Simulation summary

Calculations on an O atom (bonded to 2 In and 1 Ga; 3.10 Å from the defect) at an O vacancy (charge +2; the missing O was bonded to 1 In, 1 Ga and 2 Zn; nearest metals Zn at 1.6 Å, In at 2.3 Å, Zn at 2.3 Å, Ga at 2.7 Å and In at 3.4 Å) in amorphous InGaZnO4 generated with a cooling rate of 270 K/ps with LAK on r²SCAN geometries (remark: such values missed their lab check; a learned potential made the glass) yield a C_Q (e²qQ/h) of ¹⁷O of 4.19 MHz. Calculations on the etch step (*O)3Si(OH) + SF4(g) → (*O)3SiF + SF3(OH)(g) (SF4 replacing OH) on α-cristobalite SiO2(101) with a single-silanol density of 4.9 × 10^14 cm⁻² (1.63 nm² cell) with HSE06-D3(BJ)//r²SCAN+rVV10 (remark: not checked against measurements) yield a reactant adsorption energy before reaction (negative means binding) of -0.44 eV, an energy change of reaction, separated reactants to products after desorption of -0.53 eV, a most favorable ΔEr among the sites examined, with reactants and products both at infinite separation of -0.62 eV, a final-state energy before desorption, relative to the separated reactants of -0.51 eV and an energy to desorb the gaseous product of -0.02 eV. Calculations on the Si vacancy on the Si-terminated (111) surface of CsCl-type RuSi (ideal cut, lowest-energy termination) with DFT (r2SCAN) (remark: not checked against measurements; this ideal face wouldn't be stable in equilibrium) yield an effective formation energy (stoichiometric bulk reference, 300 °C) of 1.74 eV. Calculations on one Cs atom on unsupported monolayer h-BN with a four-atom pore (one B and its three neighbours missing) with r²SCAN+rVV10 (remark: not checked against measurements) yield an out-of-plane migration barrier through the layer from the landing site of 6.89 eV.